First-principles data

We ran LDA on the (110) surface of Ta2WMn (Fm-3m) (6.6 Å film) (remark: doubtful: it includes the strain energy of another functional's geometry) and found that its surface energy is 3.56 J/m2.
When the (11-20) facet of Mo4GaGeC2 (P-6m2, #187) (7.7 Å thin film) is calculated with PBEsol, the surface energy is 2.40 J/m2.
We ran N12 on the (110) facet of NbW2Mo4 (I4mm, #107) (11.1 Å thin film) (remark: doubtful: it includes the strain energy of another functional's geometry) and found that its surface energy is 3.21 J/m2.
We ran r2SCAN on the (010) facet of Sr3Pd2Sn3 (C2/m, #12) (4.7 Å thin film) and found that its surface energy is 0.93 J/m2.
When the (100) surface of CaNi2In2 (I4/mmm) (4.3 Å film) is calculated with HSE06 (remark: doubtful: it includes the strain energy of another functional's geometry), the surface energy is 0.93 J/m2.
We ran HSE06 on the (001) facet of LiCl (P4_2/mnm, #136) (11.8 Å thin film) and found that its surface energy is 0.24 J/m2.
When the (110) facet of CsVCl6 (F-43m, #216) (14.2 Å thin film) is calculated with HSE06, the surface energy is 0.03 J/m2.
We ran PBEsol on the (0001) facet of Mg3Au2Ag2 (R-3m, #166) (6.7 Å thin film) and found that its surface energy is 1.06 J/m2.